[LAK on r²SCAN geometries] In-Zn-O in the amorphous phase (In:Zn at. ratio 1:2), Zn atom (bonded to 4 O at 1.96 to 1.99 Å), quenched, defect-free, sample ID 4 (remark: such values missed their lab check; a learned potential made the glass): quadrupole coupling C_Q of ⁶⁷Zn = -10.4 MHz
[r2SCAN meta-GGA] amorphous mixed oxide of indium, gallium and zinc in the atomic proportions 1:4:1, Zn atom (bonded to 4 O; 3.58 Å from the defect) at an O vacancy holding one H (charge +1; as H on metal; the missing O was bonded to 1 In, 1 Ga and 1 Zn; nearest metals Ga at 1.9 Å, In at 2.1 Å, Zn at 2.2 Å, Ga at 3.5 Å and Zn at 3.6 Å) (remark: such values missed their lab check; a learned potential made the glass; the sign means little, as η is near 1): quadrupole coupling C_Q of ⁶⁷Zn = -21.8 MHz, field-gradient asymmetry η = 0.94
[r2SCAN meta-GGA] amorphous Ga-Zn oxide (Ga:Zn = 5:1), Zn atom (bonded to 4 O; to 3 O without the defect; 2.50 Å from the defect) at interstitial H (charge +1; as a hydroxyl; nearest metals Ga at 2.4 Å, Zn at 2.5 Å, Zn at 2.5 Å, Ga at 2.6 Å and Ga at 2.8 Å) (remark: such values missed their lab check; a learned potential made the glass): quadrupole coupling C_Q of ⁶⁷Zn = 25.0 MHz, field-gradient asymmetry η = 0.68
[LAK on r²SCAN geometries] amorphous mixed oxide of indium, gallium and zinc in the atomic proportions 2:3:1, Zn atom (bonded to 4 O at 1.92 to 2.08 Å), quenched, defect-free, sample ID 8 (remark: such values missed their lab check; a learned potential made the glass): quadrupole coupling C_Q of ⁶⁷Zn = 14.7 MHz
[LAK on r²SCAN geometries] In-Zn-O in the amorphous phase (In:Zn at. ratio 1:5), Zn atom (bonded to 4 O; 3.33 Å from the defect) at an O vacancy (charge 0; the missing O was bonded to 2 In and 2 Zn; nearest metals In at 1.5 Å, Zn at 2.0 Å, In at 2.5 Å, Zn at 2.5 Å and Zn at 3.3 Å) (remark: such values missed their lab check; a learned potential made the glass; includes a lasting rearrangement of the glass): quadrupole coupling C_Q of ⁶⁷Zn = 20.8 MHz
[HSE06 on r²SCAN geometries] amorphous mixed oxide of indium, gallium and zinc in the atomic proportions 5:1:3, Zn atom (bonded to 4 O; 3.52 Å from the defect) at an O vacancy (charge 0; the missing O was bonded to 3 In and 1 Zn; nearest metals Zn at 1.7 Å, In at 2.0 Å, In at 2.2 Å, In at 2.8 Å and Zn at 3.0 Å) (remark: such values missed their lab check; a learned potential made the glass; it may ionize in a larger cell): quadrupole coupling C_Q of ⁶⁷Zn = 27.3 MHz
[LAK on r²SCAN geometries] Ga-Zn-O in the amorphous phase (Ga:Zn at. ratio 1:5), Zn atom (bonded to 4 O; 2.99 Å from the defect) at an O vacancy holding one H (charge +1; as H on metal; the missing O was bonded to 2 Ga and 1 Zn; nearest metals Ga at 1.7 Å, Zn at 2.0 Å, Ga at 2.9 Å, Zn at 3.1 Å and Ga at 3.4 Å) (remark: such values missed their lab check; a learned potential made the glass): quadrupole coupling C_Q of ⁶⁷Zn = 47.9 MHz
[LAK on r²SCAN geometries] In-Zn-O in the amorphous phase (In:Zn at. ratio 1:3), Zn atom (bonded to 4 O; 3.19 Å from the defect) at an O vacancy holding one H (charge +1; as H on metal; the missing O was bonded to 2 In and 2 Zn; nearest metals Zn at 1.9 Å, Zn at 2.2 Å, In at 2.4 Å, In at 2.4 Å and Zn at 3.1 Å) (remark: such values missed their lab check; a learned potential made the glass): quadrupole coupling C_Q of ⁶⁷Zn = 22.8 MHz